## ordered Si0.125Ge0.875 (P-43m, #215)
GFN1-xTB (tight binding) results
B0: 71 GPa

## RuNiSi4 (P4/mmm, #123), point defect Mn_Ru, 1 in every 4 substituted
DFT (PBE) results
mean density of states in a window of roughly ±0.4 eV centred on EF: 0.416 states/eV per atom
DOS spin polarization near EF: -11.25 %
total magnetic moment per cell: 1.239 μ_B
largest local magnetic moment (spin contribution): 1.167 μ_B

## ordered Mo0.75W0.25Se2, 2D slab
HSE06@PBE results
theoretical E_gap: 2.02 eV

## ordered HgS0.5Se0.5(010) surface (Cm, #8), 4.3 Å thick film
DFT (PBEsol) results
average nearest-neighbor distance: 2.478 Å
slab thickness between the outermost nuclei: 2.909 Å
shortest nearest-neighbor distance: 2.434 Å

## InSn (C2/m, #12)
PET-OMat-S (machine-learned potential) results
formation energy from the elements: 0.01 eV per atom

## NiCu(11-20) surface (P-6m2, #187), 4.9 Å thick film
DFT (PBE) results
remark: doubtful
mean density of states in a window of roughly ±0.2 eV centred on EF: 1.468 states/eV per atom

## ordered WS1.5Se0.5 (Pmn21, #31), 2D slab, 2 layers thick
PBE+D3(BJ) results
remark: doubtful
ionization potential (IP): 4.75 eV

## Ga3As2Bi(100) surface (I-4m2, #119), 6.3 Å thick film
DFT (PBE) results
specific surface energy: 0.45 J m⁻²

## B6P (R-3m), (0001) surface, 7.9 Å film
optB88-vdW results
theoretical minimum direct band gap: 1.258 eV

## AlNO4(100) surface (P21, #4), 7.8 Å thick film
DFT-LDA results
theoretical minimum direct band gap: 2.149 eV

## GaSb(100) surface (I-4m2, #119), 16.3 Å thick film
r2SCAN meta-GGA results
specific surface energy: 0.41 J m⁻²

## TiWTe8(110) surface (P422, #89), 9.1 Å thick film
WC results
remark: doubtful: it includes the strain energy of another functional's geometry
specific surface energy: 0.28 J m⁻²